Simulation summary

crystal  symmetry  functional  result
rhombohedral sodium zinc indium sulfide NaZn2InS4  R-3m  r2SCAN  density 4.04 g/cm³; energy above competing phases 28 meV/atom; cohesive energy 3.30 eV/atom
orthorhombic CsI2Br  Pnma  r2SCAN+rVV10  calculated least direct gap 2.22 eV
orthorhombic potassium manganese oxide K2MnO3  Imma  r2SCAN+U  energy of formation -1.77 eV/atom
Tl2Hg2CdSe4  C2/m  r2SCAN+rVV10  density 7.92 g/cm³; energy above competing phases 71 meV/atom; cohesive energy 2.40 eV/atom
tetragonal MoTi4B2As  I4/mcm  r2SCAN  volume 13.2 Å³/atom
monoclinic ScCs3Br4Cl2  C2/c  PBE  volume 46.9 Å³/atom
tetragonal strontium copper aluminum oxide Sr2CuAlO4  P4/mmm  AFQMC on cohesion (against r2SCAN+rVV10)  correction by AFQMC to the cohesive energy -0.27 eV per atom
orthorhombic intermetallic La2CoSn4  Amm2  r2SCAN  calculated band gap 0.00 eV
hexagonal potassium lithium telluride KLiTe  P63/mmc  r2SCAN  energy of formation -1.23 eV/atom
tetragonal FePb2O3Br  P4/nmm  r2SCAN+U+rVV10  volume 17.0 Å³/atom
monoclinic ordered Mg0.5Zn0.5SiO3  C2/c  PBE  volume 11.4 Å³/atom
hexagonal intermetallic YPt2Sn  P63/mmc  PBE  net moment 0.00 μB/atom
FeBe3  P63/mmc  PBE  density 4.09 g/cm³; energy above competing phases 41 meV/atom; cohesive energy 4.19 eV/atom; states at Fermi level 0.46 per eV per atom
tetragonal platinum indium phosphide Pt8In2P  P4/mmm  r2SCAN  density 17.28 g/cm³; energy above competing phases 0 meV/atom; cohesive energy 5.36 eV/atom; states at Fermi level 0.46 per eV per atom
rhombohedral manganese zirconium telluride MnZrTe3  R-3  r2SCAN+rVV10  net moment 0.00 μB/atom
LaGd2Pt2  R-3  r2SCAN  energy of formation -1.03 eV/atom